Within GLLB-SC, WO3 in P4/nmm (+3% shear strain between [001] and [110]) is found to have a theoretical E_gap of 2.2 eV. Experimentally, unstrained WO3 (monoclinic) has a band gap of 2.6 eV (approximate value).
Within HISS+SOC, Pd2 Si2 Ta1 Ti1 in Amm2, orthorhombic is found to have a theoretical E_gap of 0.0 eV.
Li2TiN2 in P-3m1 was studied in GW (G0W0 from PBE), where its theoretical E_gap equals 1.7 eV.
ordered In₀.₇₅Ga₀.₂₅Se in R3m, rhombohedral (biaxial ε∥ = +1.5%, (0001) plane) was studied in GW (G0W0 from r²SCAN), where its theoretical E_gap equals 0.9 eV.
Within r²SCANh+SOC, NaICl2 in P63/mmc is found to have a theoretical E_gap of 2.0 eV.
Within DSH, AgBiSTe in R3m is found to have a theoretical E_gap of 1.0 eV.
Within HISS, As1 B4 P1 Sb2 in Pmm2, orthorhombic is found to have a theoretical E_gap of 1.2 eV.
As3 Ga7 N2 P2 in R3m, rhombohedral (+1.5% biaxial strain in (0001), no Poisson relaxation) was studied in DFT-HSE06, where its theoretical E_gap equals 0.0 eV.
Within optB88-vdW, ordered Cd₀.₂₅Zn₀.₇₅S₀.₇₅Te₀.₂₅ in P3m1, trigonal (uniaxial [1-100] strain of +0.75%) (remark: doubtful: the gap is so narrow that the bands may be crossed or inverted) is found to have a theoretical E_gap of 0.1 eV.
NaMoAl2F6 in Fm-3m was studied in DFT-HSE06, where its theoretical E_gap equals 2.3 eV.
HfCu in Pmma was studied in WC, where its theoretical E_gap equals 0.0 eV.
Within DFT-PBEsol, Al2 Ga1 P3 in Imm2, orthorhombic (uniaxial [100] strain of +1%) is found to have a theoretical E_gap of 1.4 eV.
Within vdW-DF3-opt1, Cs3 Cu1 Rb2 Sb2 in R-3m, rhombohedral ([0001]–[11-20] shear strain: +3%) is found to have a theoretical E_gap of 0.8 eV.
Within DFT-r2SCAN, Hg3 Pb4 S6 Se1 in R3m, rhombohedral (under an applied pressure of 1 GPa) is found to have a theoretical E_gap of 0.6 eV.
Within vdW-DF3-opt2, MoOCl₄ (molybdenum oxide tetrachloride) in I4, tetragonal is found to have a theoretical E_gap of 1.2 eV.
I2 Sr2 Te1 in P-3m1, trigonal (biaxial ε∥ = +2%, (0001) plane) was studied in DFT (LDA), where its theoretical E_gap equals 2.4 eV.